| compound | space group | system | expt. | method | theoretical VBM–CBM gap [eV] |
|---|---|---|---|---|---|
| Sc2AlN3 | P-3m1, No. 164 | +2.4% axial strain in the [0001] direction | - | PBEsol | 0.5 |
| HfO2 | P42/nmc | - | HfO2 (monoclinic, P21/c): band gap 5.7 eV | PBEsol | 4.6 |
| SnZnGe2N4 | Cm, No. 8 | - | - | r2SCAN+D3(BJ) | 0.4 |
| Sn2RuTaO6 | Pmm2, No. 25 | - | - | AM05 | 0.0 |